Calculated properties

Formula, Space group, Case, Theory, Remark, Result
Fe-Pt-Ga compound FePt3Ga, C2/c, -, r2SCAN+rVV10, -, magnetization M 0.78 Bohr magnetons per atom
copper manganese iron oxide CuMnFe4O8, F-43m, "neutral interstitial Li (Li_i), 28-atom cell, from the pure elements", r2SCAN+rVV10, doubtful: it includes the strain energy of another functional's geometry, ΔEf -1.59 eV
Ba2SrPd9, C2/m, "neutral Sr interstitial, 36-atom cell", r2SCAN+SOC, -, electronic DOS in a window of about ±0.4 eV centered on the Fermi energy 0.537 states/eV per atom
Ba2LaRuO6, P-1, "Si substituting for Ru, 1 in 4", HSE06, not the ground state, computed largest Eg near the Fermi energy 1.114 eV; total spin moment ms of the cell 8 μB; maximum local spin moment 1.857 μB
ScGa3Al3N7, R3m, "C substituting for N (site 4 of 7), 3.57% C", r2SCAN, -, a 2.965 angstrom; lattice parameter c 50.91 angstrom; mean dopant-site bond length (CN = 6) 2.133 angstrom; relative change in volume per atom 0.502 %
CdZn4O5, I-4, "(100) surface, 11.0 Å film", HSE03, -, computed E_gap 1.93 eV
titanium palladium germanide TiPdGe, P6_3mc, "(11-20) surface plane, 8.4 Å film", WC, -, electronic DOS in a window of about ±0.2 eV centered on the Fermi energy 0.727 states/eV per atom
Y-Ga compound YGa6, P4/nbm, "(101) surface plane, 11.6 Å film", HISS, doubtful, electronic DOS in a window of about ±0.2 eV centered on the Fermi energy 0.217 states/eV per atom